Calculated properties

Crystal  Space group  Case  Theory  Result
TaMo3S8  P-6m2, no. 187  P_S defect (site 3 of 4), 1 of 24 replaced  LDA  near-Fermi-level density of states (DOS, window half-width ≈ 0.4 eV) 0.281 states/eV per atom
beta-HfNI  -  2D sheet, 2-layer-thick film  PET-OMat-S+D3(BJ) (machine-learned potential)  cleavage energy Ecl 0.38 J m-2